Calculated properties

Calculations on the Zr_W defect in WTi2VC4 (R-3m) (1 in 4) with HSE06 yield an average DOS within approximately ±0.4 eV of the Fermi level of 0.285 states/eV per atom. Calculations on a neutral Nb-on-W antisite in Nb2WSi6 (C222) (36-atom cell) with PBEsol yield an average DOS within approximately ±0.4 eV of the Fermi level of 0.321 states/eV per atom. Calculations on the Zn_Al defect (site 2 of 5) in RuPtNi3Al5 (P4mm) (1 in 20) with r2SCAN+rVV10 yield an average DOS within approximately ±0.4 eV of the Fermi level of 0.405 states/eV per atom. Calculations on the C_O defect in MgY3O (C2/m) (1 in 7) with r2SCAN+rVV10 (remark: doubtful: it includes the strain energy of another functional's geometry) yield a substitution energy of 4.70 eV. With HSE06, we obtain for Zr3Rh2PdAl3 (P-62m) a volume of 17.2 Å³ per atom. Calculations on ZrMoGe (Pnma) with r2SCAN+rVV10 yield a formation enthalpy of -0.67 eV per atom. Calculations on Co substituting for Ir (next to 12 Ir) in MoIr7 (Fm-3m) (1 in 28) with PBEsol yield a cell parameter a of 7.658 angstrom, an average bond length at the dopant site (12 nearest neighbors) of 2.692 angstrom and a per-atom volume change ΔV/V_0 of -0.725 %. With PBEsol, we obtain for TaW2MoSi8 (C2/m) an average DOS within approximately ±0.4 eV of the Fermi level of 0.213 states/eV per atom. With r²SCAN, we obtain for monoclinic Pt3Si an average DOS within approximately ±0.4 eV of the Fermi level of 0.300 states/eV per atom. Calculations on the (111) surface of Cs2PoI6 (Fm-3m) (6.8 Å film) with TM yield a CBM depth below vacuum of 3.80 eV. Calculations on tetradymite Bi2Te2S with rVV10 yield a calculated E_gap (HOMO-LUMO) of 0.145 eV. With PET-OMat-S+D3(BJ) (machine-learned potential), we obtain for chalcopyrite CdSiSb2 a volume of 30.0 Å³ per atom.